DFT results

HSE06 on r2SCAN geometries gives an O atom (bonded to 2 In and 1 Ga; 2.93 Å from the defect) at interstitial H (charge +1; as a hydroxyl; nearest metals Zn at 2.5 Å, Zn at 2.5 Å, In at 2.8 Å, In at 2.8 Å and Ga at 2.9 Å) in amorphous InGaZnO₄ with a low mass density of 5.24 g cm⁻³ (remark: such values missed their lab check; a learned potential made the glass; includes a lasting rearrangement of the glass; the sign means little, as η is near 1) a quadrupole coupling C_Q of ¹⁷O of 4.81 MHz.